Calculated properties

According to DFT (PBEsol), rhombohedral lutetium gallium aluminum oxide (LuGaAl2O6) in No. 160 has a harmonic mean of the directional hole effective masses of 0.923 mₑ, a Hill-averaged shear modulus G_H of 80.89 GPa, a polycrystalline Young's modulus (Hill) of 213.7 GPa, an elastic stiffness constant C11 of 293.5 GPa and an elastic stiffness constant C12 of 183.2 GPa. Measurements on BiSbTe3 (R-3m) find a hole mass of 0.14 m_e (single crystal, cyclotron mass, field normal to sample surface, p-type metallic sample, Shubnikov-de Haas oscillations). At the AK13 level, monoclinic BiSbTe3 in No. 10 shows a harmonic mean of the directional hole effective masses of 0.149 mₑ. According to DFT (PBEsol), triclinic GaAlSTeSe in No. 1 has a harmonic mean of the directional hole effective masses of 0.431 mₑ, a Hill-averaged shear modulus G_H of 18.95 GPa, a polycrystalline Young's modulus (Hill) of 46.60 GPa, a maximum zone-centre vibrational frequency of the computational cell of 458.5 cm^-1, an excess enthalpy over a mechanical mixture of Cc GaAlSSe2 and Cc GaAlSTe2 of 7.954 meV/atom and a Poisson's ratio (Voigt–Reuss–Hill average) of 0.229. At the BLYP level, orthorhombic cesium niobium oxide (Cs3NbO4) in No. 44 (remark: doubtful) shows a harmonic mean of the directional hole effective masses of 5.408 mₑ. According to r2SCAN meta-GGA, monoclinic Na3InP2O8 in No. 12 has a harmonic mean of the directional hole effective masses of 2.079 mₑ. According to GLLB-SC, orthorhombic Sr2CaMgZn2N4 in No. 38 has a harmonic mean of the directional hole effective masses of 0.850 mₑ. According to r2SCAN meta-GGA, rhombohedral cesium indium bromide (CsInBr2) in No. 166 (remark: doubtful) has a harmonic mean of the directional hole effective masses of 1.663 mₑ. According to r2SCAN meta-GGA, tetragonal Ga2SiTe in No. 122 has a harmonic mean of the directional hole effective masses of 0.167 mₑ. According to r2SCAN-L, cubic lithium yttrium platinum silicide (LiYPtSi) in No. 216 has a harmonic mean of the directional hole effective masses of 0.255 mₑ. At the r2SCAN meta-GGA level, rhombohedral Sr4P2BrI in No. 166 shows a harmonic mean of the directional hole effective masses of 0.848 mₑ. According to DFT-LDA, triclinic ordered BaAs2.25P0.75 in No. 1 has a harmonic mean of the directional hole effective masses of 0.848 mₑ. At the r2SCAN meta-GGA level, monoclinic magnesium niobium oxide (MgNb2O6) in No. 12 shows a harmonic mean of the directional hole effective masses of 2.383 mₑ, a Hill-averaged shear modulus G_H of 50.31 GPa, a polycrystalline Young's modulus (Hill) of 131.8 GPa, a Poisson's ratio (Voigt–Reuss–Hill average) of 0.310 and a polycrystalline longitudinal sound velocity of 6.332 km s⁻¹. According to BEEF-vdW, trigonal zirconium platinum sulfide (ZrPt3S8) in No. 164 (remark: doubtful: it relaxed to a cell whose proportions differ from the given one's by over 8%) has a harmonic mean of the directional hole effective masses of 1.308 mₑ. At the mBEEF level, monoclinic rubidium lanthanum scandium sulfide (Rb2LaScS4) in No. 10 shows a harmonic mean of the directional hole effective masses of 0.789 mₑ. According to r2SCAN meta-GGA, rhombohedral KHCl2 in No. 166 has a harmonic mean of the directional hole effective masses of 2.032 mₑ. According to DFT (PBEsol), MgSc2SiO6 in R3 has a harmonic mean of the directional hole effective masses of 2.014 mₑ, a Hill-averaged shear modulus G_H of 94.15 GPa, a polycrystalline Young's modulus (Hill) of 237.9 GPa, an elastic stiffness constant C11 of 346.6 GPa and an elastic stiffness constant C12 of 157.4 GPa.